Simulation summary

MgNi2In4 (space group #166), substitutional Co impurity at the Ni site (Co_Ni), 1 in 8 by r2SCAN+SOC -> DOS near E_F (about ±0.4 eV) 0.503 states/eV per atom